First-principles data

compound; space group; case; method; remark; highest phonon wavenumber at q = 0 (without LO–TO splitting) [cm⁻¹]
MnB2; P6/mmm; -3.6% biaxial strain in the (11-20) plane, other dimensions held; DFT-r2SCAN; "not the ground state; without LO-TO splitting"; 874